DFT results

A surface Ru atom (bonded to 9 Ru, and to Br of the adsorbate; level with the adsorbate-free surface's top heavy atom; one of 3 alike) beside reacted HBr (split into Br (on Ru) and H (on Ru)) on clean Ru(0001) (coverage 0.99 per nm²) was studied in r²SCAN on r²SCAN+rVV10 geometries (remark: other products may be lower), where its ground-state Bader charge of Ru equals 0.04 e and its atoms-in-molecules (AIM) charge on Ru with the core vacancy present and its charge counted equals -0.24 e.
Within DFT (r2SCAN), Ru_i in amorphous Hf2Si2O5N2 (charge 0, mean over cells) (remark: a learned potential made the glass) is found to have a Bader charge of Ru at the transition state of migration of 0.33 e, a net spin moment at the migration saddle point of 0 μ_B, a distance from Ru to its nearest atom at the transition state of migration of 2.06 Å and a distortion energy of the amorphous matrix at the saddle point for migration of 1.43 eV.
A Ru atom (bonded to 9 Ru at 2.59 to 2.73 Å and 2 Hf at 3.15 to 3.27 Å; 2.2 Å from the defect's centre; in the electrode's outer plane) at an O vacancy (2.2 Å into the amorphous HfO2 from the electrode's outer plane) in a stack of amorphous HfO2 sandwiched between two Ru(0001) electrodes was studied in DFT (r2SCAN) (remark: one small model of the interface; the stack has a lower, rebuilt form; includes a wider rearrangement of the stack), where its ground-state Bader charge of Ru equals -0.24 e.
A surface Ru atom (bonded to 6 Al and 4 Ru, and to Cl of the adsorbate; 0.1 Å above the adsorbate-free surface's top heavy atom; one of 2 alike) beside reacted SiH3Cl (split into SiH (on Ru), 2 × H (on Ru) and Cl (on Al and Ru)) on bare RuAl(110) (coverage 1.00 per nm²) was studied in r²SCAN on r²SCAN+rVV10 geometries (remark: other products may be lower), where its ground-state Bader charge of Ru equals -1.55 e and its atoms-in-molecules (AIM) charge on Ru with the core vacancy present and its charge counted equals -1.42 e.
Interstitial Ru in W2C (space group P-31m) was studied in DFT (r2SCAN), where its net Bader charge of ruthenium equals -0.39 e, its local magnetic moment on Ru equals 0.0 μ_B, its defect relaxation volume equals 13.9 Å3, its nearest Ru–C separation equals 2.15 Å and its nearest Ru–W separation equals 2.47 Å.
one Ru atom on ideal, vacancy-free freestanding monolayer graphene (where it lands) was studied in r²SCAN+rVV10, where its Ru Bader charge equals 0.47 e, its Hirshfeld spin population of Ru, N↑ − N↓ equals 1.72 μ_B, its spin moment of the whole cell (N↑ − N↓) equals 2 μ_B and its closest Ru–C distance equals 2.25 Å.
an interstitial Ru atom in borosilicate glass with a B:Si ratio of 4:15 (charge 0, mean over cells) was studied in DFT (r2SCAN) (remark: the glass is a bond-switching model), where its Bader charge of Ru at the transition state of migration equals 0.15 e, its net spin moment at the migration saddle point equals 2 μ_B, its distance from Ru to its nearest atom at the transition state of migration equals 2.28 Å and its distortion energy of the amorphous matrix at the saddle point for migration equals 1.13 eV.
single Ru atom on free-standing ML 1T-TiS2 with a top-bottom S vacancy pair at the shortest possible separation (where it lands) was studied in r²SCAN+rVV10, where its Ru Bader charge equals -0.06 e, its Hirshfeld spin population of Ru, N↑ − N↓ equals 0.07 μ_B, its spin moment of the whole cell (N↑ − N↓) equals 2 μ_B, its closest Ru–Ti distance equals 2.32 Å and its closest Ru–S distance equals 2.42 Å.